AgHgGaTe3 (space group C2221); HSE06 with spin-orbit coupling; Rashba coefficient of the conduction edge in HSE06 0.22 eV Å; Rashba coefficient of the valence edge in HSE06 0.17 eV Å; overall share of the conduction edge's spins on one axis in HSE06 72 %; excess of the least direct gap over the band gap with spin-orbit coupling in HSE06 0.00 eV; overall share of the valence edge's spins on one axis in HSE06 53 %; valley splitting of the valence edge in HSE06 0.000 meV